Al4P2AsSb (space group R3m), (11-20) surface, 10.1 Å film by hybrid DFT (HSE06) -> E_vac − E_VBM 5.39 eV
r-boron nitride, isolated sheet, 4 layers thick by DFT (r2SCAN) (remark: doubtful) -> E_vac − E_VBM 6.09 eV
SnPtS₄ (space group P2/m), isolated sheet, 2 layers thick by PBE+D3(BJ) -> E_vac − E_VBM 6.10 eV
Al₅PAs₄ (space group R3m), (112̄0) slab, 4.0-Å-thick slab by DFT (PBE) -> E_vac − E_VBM 5.70 eV